Calculated properties

We ran PBEsol+DMFT on ScTaRu (No. 47) and found that its largest lasting moment of a d shell in the paramagnet is 0.048 μB, its largest instantaneous moment of a d shell is 1.468 μB and its mass enhancement of the quasiparticles is 1.024.

We ran PBEsol+DMFT on WNi4Al3 (No. 139) and found that its largest lasting moment of a d shell in the paramagnet is 0.039 μB, its largest instantaneous moment of a d shell is 0.989 μB and its mass enhancement of the quasiparticles is 1.165.

When SrCrF6 (No. 166) is calculated with PBEsol+DMFT, the largest lasting moment of a d shell in the paramagnet is 1.957 μB and the largest instantaneous moment of a d shell is 2.197 μB.

We ran PBEsol+DMFT on Mn5Pd (No. 47) and found that its largest lasting moment of a d shell in the paramagnet is 0.905 μB, its largest instantaneous moment of a d shell is 2.269 μB and its mass enhancement of the quasiparticles is 1.795.